Simulation summary

| Formula | Theory | Remark | Result |
|---|---|---|---|
| GaN covered by a-Ga0.9Ta0.1O1.6 | r²SCAN | a learned potential made the glass | gate insulator density ρ_ins 5.437 g/cm3; optical dielectric constant of the insulator 3.499 |
| 4H-SiC covered by a-HfO1.22N0.52 | r²SCAN | a learned potential made the glass | gate insulator density ρ_ins 9.632 g/cm3; optical dielectric constant of the insulator 5.165 |
| 4H-SiC covered by a-Hf0.8Y0.2O1.38N0.35 | r²SCAN | a learned potential made the glass | gate insulator density ρ_ins 8.505 g/cm3; optical dielectric constant of the insulator 4.667 |
| 4H-SiC covered by a-Zr0.6Ta0.4O2.2 | r²SCAN | a learned potential made the glass | gate insulator density ρ_ins 6.097 g/cm3; optical dielectric constant of the insulator 4.300 |
| GaN covered by a-Ta0.9Sc0.1O2.06N0.23 | r²SCAN | a learned potential made the glass | gate insulator density ρ_ins 6.883 g/cm3; optical dielectric constant of the insulator 4.237 |
| amorphous La1O0.91N0.39 on GaAs | r²SCAN | a learned potential made the glass; this method failed its lab check | gate insulator density ρ_ins 5.761 g/cm3; optical dielectric constant of the insulator 4.998 |
| amorphous Be1O0.61N0.26 on monolayer WSe2 | r²SCAN | a learned potential made the glass; this method failed its lab check | gate insulator density ρ_ins 2.335 g/cm3; optical dielectric constant of the insulator 3.076 |
| SiGe3 covered by a-Hf0.9Ti0.1O2 | r²SCAN | a learned potential made the glass; this method failed its lab check | gate insulator density ρ_ins 8.658 g/cm3; optical dielectric constant of the insulator 4.245 |
| 4H-SiC covered by a-Y0.6Be0.4O1.11N0.12 | r²SCAN | a learned potential made the glass | gate insulator density ρ_ins 4.492 g/cm3; optical dielectric constant of the insulator 3.785 |
| Ge covered by a-B0.5Ga0.5O0.91N0.39 | r²SCAN | a learned potential made the glass; this method failed its lab check | gate insulator density ρ_ins 3.314 g/cm3; optical dielectric constant of the insulator 2.930 |
| GaN covered by a-AlYO3 | r²SCAN | a learned potential made the glass | gate insulator density ρ_ins 4.063 g/cm3; optical dielectric constant of the insulator 3.221 |
| GaN covered by a-HfO1.71N0.19 | r²SCAN | a learned potential made the glass | gate insulator density ρ_ins 9.211 g/cm3; optical dielectric constant of the insulator 4.431 |
| amorphous HfO2 on GaP | r²SCAN | a learned potential made the glass; this method failed its lab check | gate insulator density ρ_ins 8.912 g/cm3; optical dielectric constant of the insulator 4.128 |
| Ge7Sn covered by a-B0.9Si0.1O1.55 | r²SCAN | a learned potential made the glass; this method failed its lab check | gate insulator density ρ_ins 1.567 g/cm3; optical dielectric constant of the insulator 1.916 |
| GaN covered by a-Hf0.8Si0.2O1.71N0.19 | r²SCAN | a learned potential made the glass | gate insulator density ρ_ins 7.702 g/cm3; optical dielectric constant of the insulator 3.926 |
| 1L WSe2 covered by a-Y2O3 | r²SCAN | a learned potential made the glass; this method failed its lab check | gate insulator density ρ_ins 4.997 g/cm3; optical dielectric constant of the insulator 3.810 |
| 1L MoSe2 covered by a-Y0.9Ta0.1O1.6 | r²SCAN | a learned potential made the glass; this method failed its lab check | gate insulator density ρ_ins 5.282 g/cm3; optical dielectric constant of the insulator 3.793 |
| GaN covered by a-Zr0.8Sr0.2O1.8 | r²SCAN | a learned potential made the glass | gate insulator density ρ_ins 4.972 g/cm3; optical dielectric constant of the insulator 4.020 |
| Si covered by a-B0.9Zn0.1O1.45 | r²SCAN | a learned potential made the glass; this method failed its lab check | gate insulator density ρ_ins 1.905 g/cm3; optical dielectric constant of the insulator 2.090 |
| 4H-SiC covered by a-In0.6Si0.4O1.46N0.16 | r²SCAN | a learned potential made the glass | gate insulator density ρ_ins 4.945 g/cm3 |
| GaN covered by a-In0.7Er0.3O1.5 | r²SCAN | a learned potential made the glass | gate insulator density ρ_ins 7.320 g/cm3; optical dielectric constant of the insulator 4.140 |
| GaN covered by a-Hf0.6Ti0.4O2 | r²SCAN | a learned potential made the glass | gate insulator density ρ_ins 6.734 g/cm3; optical dielectric constant of the insulator 4.366 |
| GaN covered by a-Si0.6Pr0.4O1.8 | r²SCAN | a learned potential made the glass | gate insulator density ρ_ins 4.162 g/cm3; optical dielectric constant of the insulator 2.950 |
| GaN covered by a-B2O3 | r²SCAN | a learned potential made the glass | gate insulator density ρ_ins 1.553 g/cm3; optical dielectric constant of the insulator 1.930 |
| amorphous Si0.8Sn0.2O2 on 4H-SiC | r²SCAN | a learned potential made the glass | gate insulator density ρ_ins 2.785 g/cm3; optical dielectric constant of the insulator 2.294 |
| GaN covered by a-Dy0.8Ta0.2O1.7 | r²SCAN | a learned potential made the glass | gate insulator density ρ_ins 8.175 g/cm3; optical dielectric constant of the insulator 3.870 |
| 4H-SiC covered by a-B0.6Si0.4O1.03N0.44 | r²SCAN | a learned potential made the glass | gate insulator density ρ_ins 1.950 g/cm3; optical dielectric constant of the insulator 2.348 |
| GaN covered by a-Ga0.5Y0.5O1.29N0.14 | r²SCAN | a learned potential made the glass | gate insulator density ρ_ins 4.989 g/cm3; optical dielectric constant of the insulator 3.763 |
| 1L WS2 covered by a-Dy0.6Al0.4O1.5 | r²SCAN | a learned potential made the glass; this method failed its lab check | gate insulator density ρ_ins 6.412 g/cm3; optical dielectric constant of the insulator 3.357 |
| 1L WSe2 covered by a-Hf0.8Sc0.2O1.9 | r²SCAN | a learned potential made the glass; this method failed its lab check | gate insulator density ρ_ins 7.743 g/cm3; optical dielectric constant of the insulator 3.948 |
| Si covered by a-HoO0.91N0.39 | r²SCAN | a learned potential made the glass; this method failed its lab check | gate insulator density ρ_ins 8.458 g/cm3; optical dielectric constant of the insulator 4.585 |
| 1L WS2 covered by a-Ga0.8Ta0.2O1.7 | r²SCAN | a learned potential made the glass; this method failed its lab check | gate insulator density ρ_ins 5.512 g/cm3; optical dielectric constant of the insulator 3.398 |